Computed values

compound & space group & theory & density of states within about 0.2 eV of the Fermi level [states/eV per atom] \\
\hline
Sn4CoRuCa2 & Amm2 & HSE06 & 0.408 \\